DFT results

vdW-DF-cx predicts that a neutral Si-site vacancy (site 4 of 4) in orthorhombic GeSi2 in Amm2 (36-atom supercell, Ge-rich conditions) (remark: doubtful: it includes the strain energy of another functional's geometry) has a formation enthalpy of 2.9 eV.
PET-MAD-S 1.6 (machine-learned potential) predicts that monoclinic Ge5Si in P21/m has a ΔE_f of 0.0 eV/atom.
hybrid DFT (HSE06) gives CaV3O8 in C2/m a largest local magnetic moment (spin contribution) of 0.831 μB.
DFT (r2SCAN) gives the neutral Se self-interstitial in orthorhombic Ga2Se3 in Imm2 (45-atom supercell, Se-rich conditions) a formation enthalpy of 1.6 eV.